Simulation summary

| Compound | System | Method | Remark | Result |
|---|---|---|---|---|
| gaseous C6H5Br | name: bromobenzene | r²SCAN-D4//ωB97X-D3(BJ) | not checked against measurements | adiabatic electron affinity (EA_a) 0.28 eV; E(neutral) − E(anion) at the anion's equilibrium geometry 2.31 eV |
| gaseous AlCl3(NHMe2) | name: trichloro(dimethylamine)aluminium | B2GP-PLYP-D3(BJ)//ωB97X-D3(BJ) | not checked against measurements; the ion is at best metastable; a dipole-bound anion wouldn't show in this basis | adiabatic electron affinity (EA_a) -0.40 eV |
| gaseous Si(iPr)F2 | name: difluoro(isopropyl)silicon | CCSD(T)//ωB97X-D3(BJ) | - | adiabatic electron affinity (EA_a) 1.70 eV |
| gaseous Al(NCO) | name: (isocyanato)aluminium | PBE0-D3(BJ)//ωB97X-D3(BJ) | not checked against measurements; more diffuse functions might bind the anion more | adiabatic electron affinity (EA_a) 0.36 eV; E(neutral) − E(anion) at the anion's equilibrium geometry 0.45 eV |